First-principles data

indium(III) molybdate (In$_2$Mo$_3$O$_{12}$) (Pbcn) / r²SCAN (remark: has imaginary modes) / maximum phonon wavenumber: 1009 1/cm / maximum ω$_{LO}$(Γ): 1009 1/cm
Sr$_2$CaBiN (P4/mmm) / r2SCAN+rVV10 / maximum phonon wavenumber: 434 1/cm / maximum ω$_{LO}$(Γ): 371 1/cm / ⟨ω$_{ph}$⟩: 160 1/cm / Debye temperature Θ$_D$ based on the mean phonon frequency ⟨ω⟩: 307 K / maximum phonon gap: 0 1/cm / zero-point energy: 29.8 meV/atom
FeAsO (P2$_1$/c) / r²SCAN (remark: has imaginary modes; may be too low, without LO-TO splitting) / maximum phonon wavenumber: 464 1/cm
LaAg3(CN)6·3H2O (P63/mcm) / r2SCAN+rVV10 / maximum phonon wavenumber: 3656 1/cm / ⟨ω$_{ph}$⟩: 731 1/cm / Debye temperature Θ$_D$ based on the mean phonon frequency ⟨ω⟩: 1402 K / maximum phonon gap: 1347 1/cm / zero-point energy: 135.9 meV/atom / constant-volume specific heat capacity at 298 K: 0.638 kJ/(kg K)